First-principles data

Q: What does MN15 give for rhombohedral Cl6SnZr [R-3]?
A: The theoretical widest band gap in the vicinity of the Fermi level is 5.209 eV and the theoretical energy gap between occupied and unoccupied states is 5.209 eV.

Task: estimate the DFT-r2SCAN result for a neutral germanium vacancy (V_Ge) in triclinic GeNSr2Zn [P-1] (cell size N_atoms = 30).
Answer: mean outward relaxation of the nearest neighbours around the defect 0.182 Å and max. displacement of host atoms 0.239 Å